vdW-DF2 gives a Sb atom occupying a Cd lattice site (site 3 of 3) in monoclinic Cd6 Mg1 Te7 (No. 8) (1 out of 12) a net spin magnetic moment per cell of 1 Bohr magnetons and a maximum site-projected spin moment of 0.254 Bohr magnetons.
r²SCAN+SOC predicts that a Sc atom occupying a Pt lattice site (site 1 of 2) in Ni3Ti-type TiPt₃ (1 out of 24) has a density of electronic states g(E) within roughly 0.4 eV on either side of the Fermi level of 0.542 states/eV per atom.
PBEsol gives a Mo atom occupying a Hf lattice site (next to 6 Hf and 8 Mn) in tetragonal Hf3 Ir1 Mn2 (No. 123) (doped with 8.33% molybdenum) a density of electronic states g(E) within roughly 0.4 eV on either side of the Fermi level of 0.714 states/eV per atom, a net spin magnetic moment per cell of 0.000 Bohr magnetons and a maximum site-projected spin moment of 0.000 Bohr magnetons.
PET-OMat-S (machine-learned potential) gives tetragonal Fe5 Ga1 Ti4 (No. 123) an elastic constant C44 of 79.37 GPa, a polycrystalline Poisson's ratio ν (Hill average) of 0.270, a longitudinal sound speed in the polycrystalline material of 6.545 km s⁻¹, a polycrystalline transverse sound velocity of 3.674 km s⁻¹ and a Debye temperature from elastic constants of 521.8 K.